DFT results

crystal, symmetry, system, theory, remark, result, experimental value
Sc3Sn, P63/mmc, -, r2SCAN, -, shear modulus 42 GPa; elastic modulus 105 GPa, -
Ba4LaO4N, I4, -, r2SCAN, -, magnetic moment 0.00 μB/atom, -
LaAsSe4, P-1, -, rev-vdW-DF2, -, magnetic moment 0.00 μB/atom, -
DySiO, R-3m, -, DD-r²SCANH, 4f levels left out, computed E_gap 1.31 eV, -
Hf2Zr8NiSb5, I422, -, r2SCAN, -, magnetic moment 0.00 μB/atom, -
CsCl-type ScZn, -, (111)-oriented surface, r²SCAN+rVV10, -, E_surf 1.77 J m-2, -
Sc2Al, P63/mmc, (11-20)-oriented surface, r²SCAN+rVV10, -, work function Φ 3.80 eV, -
Mn2NbS6, P-31m, -, r²SCAN+rVV10, -, ρ 3.88 g/cm3; energy relative to the most stable decomposition products 76 meV per atom; cohesive energy of the solid 4.45 eV/atom; electronic DOS g(E_F) 0.34 per eV per atom, -
rubidium hexatitanate, C2/m, -, r2SCAN, -, V/N 13.0 Å3/atom, -
Hf3N2, Immm, (130)-oriented surface, r2SCAN, -, work function Φ 3.07 eV, -
Gd3CdO, Pm-3m, -, r2SCAN, -, bulk modulus B 78 GPa, -
lanthanum calcium oxoborate, Cm, -, r2SCAN, -, magnetic moment 0.00 μB/atom, -
Li2CoAlO4, C2/m, neutral vacancy on the oxygen sublattice, r²SCAN+rVV10, -, change in total supercell magnetisation on introducing a vacancy 0.00 μ_B, -
RhSbTe, P213, -, r²SCAN+rVV10, -, ρ 8.83 g/cm3; energy relative to the most stable decomposition products -67 meV per atom; cohesive energy of the solid 4.28 eV/atom, "RhSbTe (pyrite type): density 8.96 g/cm³ (298 K, X-ray density)"
InAlO3, P63/mmc, -, evGW0 from r²SCAN, -, minimum direct band gap (evGW0) 5.44 eV, -
Fe4Zn5, I4/mmm, (110)-oriented surface, r2SCAN, -, E_surf 1.49 J m-2, -
Lu2CoGa4Ge2, I4/mmm, "(101) surface, no spin", r2SCAN, -, work function Φ 4.19 eV, -
RbCuMnSe2, I-4m2, -, r²SCAN+rVV10, -, magnetic moment 0.00 μB/atom, -
Na3GdI6, C2, -, r²SCAN+rVV10, -, ρ 4.35 g/cm3; energy relative to the most stable decomposition products 8 meV per atom; cohesive energy of the solid 3.15 eV/atom, -
Y4Ni3Ir, Pmm2, -, r2SCAN, -, formation energy -0.51 eV/atom, -
Mn5PdS8, C2/m, -, r2SCAN, -, bulk modulus B 76 GPa, -
Pb4SnS5, I4/mmm, -, r²SCAN+rVV10, -, V/N 25.8 Å3/atom, -
ZnSnBi2, I-42d, (102)-oriented surface, r²SCAN+rVV10, -, E_surf 0.55 J m-2, -
GaGeO3, P-31m, -, a fit to the RPA's screening (on r²SCAN's bands), -, range-separation parameter μ 1.37 Å⁻¹, -